| Crystal | Space group | System | Method | Remark | Result |
|---|---|---|---|---|---|
| RbSn₂Sb₃O₁₂ | R3̄, #148 | - | r2SCAN meta-GGA | doubtful | hole conductivity effective mass (directional harmonic mean) 6.041 m0 |
| ordered TiGa₀.₅Al₀.₅ | P4/mmm, #123 | (001) biaxial strain, ε = +2.25% | DFT (PBE) | - | calculated band-gap energy 0.0 eV |